An Y dopant on a Hf site neighboring a F dopant on an O site in monoclinic hafnium dioxide in P2_1/c (charge -1, spin 1/2, on the O site with 3 Hf at a mean 2.08 Å, about C1 symmetry, nucleus: F with 2 Hf at 2.16 to 2.22 Å, 1 Y at 2.24 Å and 1 O at 2.47 Å, part of the defect, 2.16 Å from the atom with the most spin) was studied in HSE06 (remark: in a test radical the isotropic part was over 25% off the all-electron value), where its ¹⁹F isotropic hyperfine interaction A_iso equals 12.5 MHz and its anisotropic ¹⁹F hyperfine constant b (A∥ = a + 2b) equals 6.06 MHz.
the decomposition of surface-bound SiH4 to surface-bound SiH3 and H on Mo(110) with 6.2 coadsorbed I atoms per nm² (simulation cell of 1.12 nm² in the surface plane) was studied in optB88-vdW//rev-vdW-DF2 (remark: the same calculation in rev-vdW-DF2 missed its lab check on clean surfaces' barriers; the saddle is mainly another motion than the bond's breaking; the clean surface's value is doubtful; it binds differently on the clean surface), where its ΔE_TS relative to the clean surface (gas-phase reference for both) equals 2.13 eV.
A surface O atom (bonded to Si, and to Hf of the adsorbate; 0.1 Å above the adsorbate-free surface's top heavy atom) beside the adsorbed product of the step HfCl4 → HfCl3* + Cl* on bare alpha-quartz SiO2 (0001) with a siloxane (Si–O–Si) bridged termination (coverage = 0.70/nm2) was studied in r2SCAN+rVV10 (remark: the product may have lower forms), where its length of the O–Si bond equals 1.61 Å and its O–Hf(ads) bond length equals 2.01 Å.